{"formula": "Al₈Mn₄Ho", "sg": "I4/mmm", "xc": "r2SCAN meta-GGA", "average volume per atom [A^3/atom]": 15.4}
{"formula": "Pd₈V₂Sb", "sg": "C2/m", "xc": "r2SCAN meta-GGA", "average volume per atom [A^3/atom]": 15.2}
{"formula": "Y2NiTiO6", "sg": "P21/c", "xc": "r²SCAN+U", "average volume per atom [A^3/atom]": 11.2}
{"formula": "Rh₄BaB₄", "sg": "P4₂/n", "xc": "r2SCAN meta-GGA", "average volume per atom [A^3/atom]": 13.2}
{"formula": "UGdBa₂O₆", "sg": "Fm3̄m", "xc": "r²SCAN+U", "average volume per atom [A^3/atom]": 17.1}
{"formula": "PdZnHgF₆", "sg": "P3̄1c", "xc": "r2SCAN meta-GGA", "average volume per atom [A^3/atom]": 13.9}
{"formula": "Ca₂OTe", "sg": "P4/nmm", "xc": "r2SCAN meta-GGA", "average volume per atom [A^3/atom]": 22.9}
{"formula": "Sn₂In₂Ag₇Mg", "sg": "I4/mmm", "xc": "r2SCAN meta-GGA", "average volume per atom [A^3/atom]": 20.7}